Calculated properties

crystal  system  theory  remark  average bond length of 3-fold coordinated O at the surface with the higher vacuum level [Å]  mean QTAIM charge of O coordinated by 3 cations at the surface with the higher vacuum level [e]  average bond length of 4-fold coordinated O at the surface with the higher vacuum level [Å]  mean QTAIM charge of O coordinated by 4 cations at the surface with the higher vacuum level [e]  average bond length of OH bonded to 1 cation on the surface with the higher vacuum level [Å]  mean QTAIM charge of OH bonded to 1 cation at the surface with the higher vacuum energy level [e]
free-standing (-111) slab of monoclinic (P21/c) HfO2 with 3 cation layers  with 4 adsorbed H2O per face in a 44 Å² surface unit cell  r²SCAN+rVV10  not checked against measurements; some molecules are loosely bound and turn easily; sensitive to the arrangement of H  2.12  -1.32  2.18  -1.35  2.15  -0.69